DFT results

crystal, system, theory, ⁶⁹Ga quadrupole coupling constant [MHz], η, spin density integrated over the atom's Voronoi cell [electrons], s-orbital spin population in the atom's PAW sphere [electrons], l = 1 component of the spin population in the atom's PAW sphere [electrons], d-projected spin magnetization within the atom's PAW sphere [electrons]
wurtzite gallium nitride, "Si–Fe defect pair (Si_Ga–Fe_Ga), charge +1, spin 5/2, about C1 symmetry, nucleus: Ga with 4 N at 1.94 to 1.96 Å, 3.18 Å from the atom with the most spin", HSE06, 5.46, 0.57, 0.009, 0.002, 0.005, 0.004